Mo2WTaP4 in Pmm2, orthorhombic, +0.8% biaxial strain in the (001) plane by PET-OMat-S (machine-learned potential) => energy relative to the unstrained cell 2.560 meV/atom, mean in-plane stress, positive in tension 3.395 GPa
cubic InAgCs2Cl6, -1% uniaxial strain along [111] by MACE-MPA-0+D3(BJ) (machine-learned potential) => energy relative to the unstrained cell 0.253 meV/atom, uniaxial stress, positive in tension -0.282 GPa
vacancy-ordered double perovskite Cs2TeCl6 in Fm-3m, -1% uniaxial strain along [110] by PET-MAD-S 1.6 (machine-learned potential) => energy relative to the unstrained cell 0.201 meV/atom, uniaxial stress, positive in tension -0.188 GPa
I-AuBr, +2.4% shear strain between [001] and [100] by PET-MAD-S 1.6+D3(BJ) (machine-learned potential) => energy relative to the unstrained cell 0.078 meV/atom, shear stress 0.026 GPa
Ag2ZnC4N4S4 in C2/c, +1.5% uniaxial strain along [100], other dimensions held by DFT (PBEsol) => energy relative to the unstrained cell 0.391 meV/atom, uniaxial stress, positive in tension 0.580 GPa
Ti2ZrSr3O9 in P-3m1, trigonal, +1.5% biaxial strain in the (11-20) plane, other dimensions held by DFT (PBEsol) => energy relative to the unstrained cell 6.516 meV/atom, mean in-plane stress, positive in tension 5.714 GPa
NiCoSi2 in Pmn21, orthorhombic, +2% biaxial strain in the (001) plane, other dimensions held by GFN1-xTB (tight binding) => energy relative to the unstrained cell 10.50 meV/atom, mean in-plane stress, positive in tension 5.682 GPa
Al2GaAs3 in P3m1, trigonal, +1% biaxial strain in the (11-20) plane by DFT (PBEsol) => energy relative to the unstrained cell 2.062 meV/atom, mean in-plane stress, positive in tension 1.460 GPa
Cd2MgSTe2 in Imm2, orthorhombic, +3% biaxial strain in the (100) plane by DFT-LDA => energy relative to the unstrained cell 11.73 meV/atom, mean in-plane stress, positive in tension 2.184 GPa
L12 Fe3Pt in Pm-3m, -1.2% biaxial strain in the (001) plane by MACE-MPA-0 (machine-learned potential) => energy relative to the unstrained cell 1.260 meV/atom, mean in-plane stress, positive in tension -1.438 GPa
gamma-InSe in R3m, +1% uniaxial strain along [11-20] by PBE+D3 => energy relative to the unstrained cell 0.476 meV/atom, uniaxial stress, positive in tension 0.505 GPa
ScInAl2O6 in R3, -2% biaxial strain in the (11-20) plane by DFT (PBEsol) (remark: doubtful) => energy relative to the unstrained cell 8.292 meV/atom
Al3Ga2P3As2 in R3m, rhombohedral, +0.75% uniaxial strain along [0001] by GFN1-xTB (tight binding) => energy relative to the unstrained cell 0.429 meV/atom, uniaxial stress, positive in tension 0.828 GPa
NbInBa2O6 in P4/mmm, tetragonal, +1% biaxial strain in the (001) plane by SevenNet-l3i5 (machine-learned potential) => energy relative to the unstrained cell 2.573 meV/atom, mean in-plane stress, positive in tension 2.699 GPa
FeCdMg6O8 in P4/mmm, tetragonal, +1% biaxial strain in the (001) plane, other dimensions held by PET-OMat-S (machine-learned potential) => energy relative to the unstrained cell 2.060 meV/atom, mean in-plane stress, positive in tension 3.087 GPa
SiGe in Pmma, +1% biaxial strain in the (010) plane by Tersoff (force field) => energy relative to the unstrained cell 2.463 meV/atom, mean in-plane stress, positive in tension 1.836 GPa
SiGe3 in P3m1, trigonal, -0.75% biaxial strain in the (0001) plane by DFT (PBE) => energy relative to the unstrained cell 1.404 meV/atom, mean in-plane stress, positive in tension -1.328 GPa
GeSi4 in R-3m, -1.5% biaxial strain in the (0001) plane by GFN1-xTB (tight binding) => energy relative to the unstrained cell 5.652 meV/atom, mean in-plane stress, positive in tension -2.751 GPa
NbTa3O10 in Amm2, orthorhombic, +1.6% biaxial strain in the (001) plane, other dimensions held by SevenNet-l3i5 (machine-learned potential) => energy relative to the unstrained cell 5.593 meV/atom, mean in-plane stress, positive in tension 3.084 GPa
yuanjiangite (SnAu), +2% biaxial strain in the (10-10) plane by r2SCAN meta-GGA (remark: doubtful) => energy relative to the unstrained cell 3.654 meV/atom
LaCo5 in Cccm, -1.2% uniaxial strain along [010] by CHGNet 0.3.0 (machine-learned potential) => energy relative to the unstrained cell 0.660 meV/atom, uniaxial stress, positive in tension -1.168 GPa
NaCl-type MgSe, +0.75% uniaxial strain along [110] by r2SCAN meta-GGA => energy relative to the unstrained cell 0.405 meV/atom, uniaxial stress, positive in tension 0.840 GPa
NbZrHf2O8 in Pmm2, orthorhombic, -1.2% uniaxial strain along [001] by MACE-MPA-0 (machine-learned potential) => energy relative to the unstrained cell 1.527 meV/atom, uniaxial stress, positive in tension -3.671 GPa
SnBaO2 in P4mm, tetragonal, -2.25% biaxial strain in the (001) plane, other dimensions held by PBE+D3 => energy relative to the unstrained cell 11.73 meV/atom, mean in-plane stress, positive in tension -4.312 GPa
ScInN2 in Pna21, orthorhombic, -1.2% uniaxial strain along [100] by DFT (PBEsol) => energy relative to the unstrained cell 0.783 meV/atom, uniaxial stress, positive in tension -1.388 GPa
La2ZnTi3O10 in I-4m2, +0.5% biaxial strain in the (001) plane by DFT (PBE) => energy relative to the unstrained cell 0.422 meV/atom, mean in-plane stress, positive in tension 1.150 GPa
GaInS2 in P-6m2, hexagonal, +3% uniaxial strain along [0001] by PBE+D3 => energy relative to the unstrained cell 2.350 meV/atom, uniaxial stress, positive in tension 0.912 GPa
Sn2NiCu5 in Amm2, orthorhombic, -3% biaxial strain in the (010) plane by DFT-LDA (remark: doubtful) => energy relative to the unstrained cell 13.59 meV/atom
Ga4Pd4ZrSr in P4mm, tetragonal, -4.5% biaxial strain in the (001) plane by PET-OMat-S (machine-learned potential) => energy relative to the unstrained cell 7.647 meV/atom, mean in-plane stress, positive in tension -1.618 GPa
Zn3CdO4 in Pm, monoclinic, +1% uniaxial strain along [010] by DFT (PBEsol) => energy relative to the unstrained cell 0.411 meV/atom, uniaxial stress, positive in tension 0.955 GPa
AlGa3In2Sb6 in P3m1, trigonal, +4.5% shear strain between [1-100] and [11-20] by DFT (PBE) => energy relative to the unstrained cell 4.949 meV/atom, shear stress 1.144 GPa
Ni2Pt in P2/m, monoclinic, +1.5% biaxial strain in the (001) plane by EAM (force field) => energy relative to the unstrained cell 5.225 meV/atom, mean in-plane stress, positive in tension 4.538 GPa